First-principles data

Q: What does HSE06 ΔSCF on r2SCAN+rVV10 geometries give for a surface Zn atom (bonded to 2 O, and to 2 Cl of the adsorbate; 1.4 Å above the adsorbate-free surface's top heavy atom) beside the adsorbed product of the step HfCl3* → HfCl2* + Cl* (earlier: HfCl4 dissociates at its bond to Cl) on bare (10-10) facet of hexagonal wurtzite ZnO (at a coverage of 0.75/nm²) (remark: its lab check passed, but had no case like this; its calibration, in a metal, may not carry over; the product may have lower forms)?
A: The BE(Zn 2p3/2) relative to E_vac of the surface prior to adsorption (single-line experimental calibration) is 1027.60 eV.

Q: What does HSE06 ΔSCF on r2SCAN+rVV10 geometries give for a Zn atom (in C2H5Zn; bonded to C, and to 2 O of the surface) of reacted ZnEt2 (split into C2H5Zn (on O) and C2H5 (on In)) on bare amorphous InGaZnO4 (coverage 0.86 per nm²) (remark: its lab check passed, but had no case like this; one small patch, and a learned potential made the glass; its calibration, in a metal, may not carry over; other products may be lower)?
A: The BE(Zn 2p3/2) relative to E_vac of the surface prior to adsorption (single-line experimental calibration) is 1027.26 eV.

Q: What does PBEsol ΔSCF on r2SCAN+rVV10 geometries give for a Zn atom (in ClZn; bonded to Cl, and to 3 Cu of the surface) of reacted ZnCl2 (split into ClZn (on Cu) and Cl (on Cu)) on bare Cu(111) (coverage 1.14 per nm²) (remark: its lab check passed, but had no case like this; its calibration, in a metal, may not carry over; other products may be lower)?
A: The Zn 2p3/2 core-electron binding energy (CEBE) from EF on a scale anchored to one measured line is 1021.38 eV.

Q: What does RPBE ΔSCF on r2SCAN+rVV10 geometries give for a Zn atom (bonded to 2 C, and to 2 Al of the surface) of intact adsorbed ZnEt2 on pristine aluminum (111) substrate (at a coverage of 0.91/nm²) (remark: its lab check passed, but had no case like this; its calibration, in a metal, may not carry over; at best metastable, as a reacted form is lower)?
A: The Zn 2p3/2 core-electron binding energy (CEBE) from EF on a scale anchored to one measured line is 1021.29 eV.